First-principles data

Ag2BeSiS4 (I-4)
functional: HSE
minimum site-exchange energy of two unlike atoms: 1.36 eV